CuLuO2 (R-3m, #166) by LDA -> lowest optical phonon at the zone centre (negative if imaginary) 112.2 cm⁻¹, mean electronic relative permittivity 5.233, long-wavelength refractive index (mean over directions) 2.288, birefringence (extraordinary less ordinary index) -0.148